Calculated properties

## rhombohedral ZnRhBa<sub>2</sub> (R3m, No. 160)
r²SCAN+rVV10 results
CIELAB lightness L*: 73
a*: -3
CIE b*: -4
chroma C*: 4

## La2Pt2Zn (P4/mbm)
r²SCAN results
CIELAB lightness L*: 74
a*: 7
CIE b*: 1
chroma C*: 7

## cubic Sn<sub>2</sub>Ca<sub>6</sub>NSe (Fm-3m, No. 225)
r²SCAN+rVV10 results
CIELAB lightness L*: 68
a*: -5
CIE b*: 4
chroma C*: 6

## W2Mo3 (I4/mmm)
r²SCAN results
CIELAB lightness L*: 80
a*: 2
CIE b*: -1
chroma C*: 2

## rhombohedral GaZn<sub>8</sub>Ca<sub>3</sub> (R3m, No. 160)
r²SCAN results
CIELAB lightness L*: 91
a*: -1
CIE b*: 0.00
chroma C*: 1

## tetragonal Al<sub>8</sub>Ag<sub>4</sub>La (I4/mmm, No. 139)
r²SCAN results
CIELAB lightness L*: 85
a*: 1
CIE b*: -1
chroma C*: 1

## orthorhombic ZnZr<sub>2</sub>Si (Amm2, No. 38)
r²SCAN results
CIELAB lightness L*: 73
a*: 2
CIE b*: 3
chroma C*: 4

## rhombohedral Pd<sub>6</sub>La<sub>2</sub>BAs (R-3m, No. 166)
r²SCAN results
CIELAB lightness L*: 76
a*: -1
CIE b*: 9
chroma C*: 9

## RbPtPb2 (Cmcm)
r²SCAN results
CIELAB lightness L*: 72
a*: 0.00
CIE b*: 2
chroma C*: 2

## orthorhombic SnPt<sub>5</sub>Pd<sub>2</sub> (Pbam, No. 55)
r²SCAN results
CIELAB lightness L*: 85
a*: 0.00
CIE b*: 4
chroma C*: 5

## orthorhombic Cu<sub>2</sub>BaSi (Cmcm, No. 63)
r²SCAN results
CIELAB lightness L*: 72
a*: 1
CIE b*: 4
chroma C*: 4

## Ba2AuZn3Sn4 (P-4m2)
r²SCAN results
CIELAB lightness L*: 79
a*: -1
CIE b*: -1
chroma C*: 2

## BaLaGa (P4/nmm)
r²SCAN results
CIELAB lightness L*: 77
a*: 1
CIE b*: -9
chroma C*: 9

## Zr5GaBi3 (P63/mcm)
r²SCAN results
CIELAB lightness L*: 76
a*: 3
CIE b*: 4
chroma C*: 5

## monoclinic GaPt<sub>8</sub>Si<sub>2</sub> (C2/m, No. 12)
r²SCAN results
CIELAB lightness L*: 83
a*: -1
CIE b*: 3
chroma C*: 3

## rhombohedral RuNi<sub>3</sub>Sc<sub>2</sub> (R-3m, No. 166)
r²SCAN results
CIELAB lightness L*: 83
a*: 2
CIE b*: 3
chroma C*: 3

## TiTaVIr (F-43m)
r²SCAN results
CIELAB lightness L*: 82
a*: -1
CIE b*: 1
chroma C*: 1

## tetragonal La<sub>5</sub>SiTe<sub>4</sub> (I4/m, No. 87)
r²SCAN+rVV10 results
CIELAB lightness L*: 57
a*: 0.00
CIE b*: -2
chroma C*: 2

## hexagonal Ga<sub>2</sub>FeSc<sub>6</sub> (P-62m, No. 189)
r²SCAN results
CIELAB lightness L*: 72
a*: 4
CIE b*: 1
chroma C*: 4

## tetragonal Al<sub>2</sub>PdIr<sub>2</sub>CrTi<sub>2</sub> (P-4m2, No. 115)
r²SCAN results
CIELAB lightness L*: 75
a*: -1
CIE b*: 3
chroma C*: 3

## W8Mo (I4/mmm)
r²SCAN results
CIELAB lightness L*: 79
a*: -1
CIE b*: 3
chroma C*: 3

## monoclinic SnGa<sub>3</sub>Pd (P2<sub>1</sub>/m, No. 11)
r²SCAN results
CIELAB lightness L*: 90
a*: 0.00
CIE b*: 0.00
chroma C*: 0.00

## TaIr5Al4 (P4/mmm)
r²SCAN results
CIELAB lightness L*: 74
a*: 3
CIE b*: 6
chroma C*: 7

## monoclinic Zn<sub>3</sub>Ir<sub>2</sub>Sr<sub>4</sub> (C2/m, No. 12)
r²SCAN results
CIELAB lightness L*: 73
a*: 1
CIE b*: 6
chroma C*: 6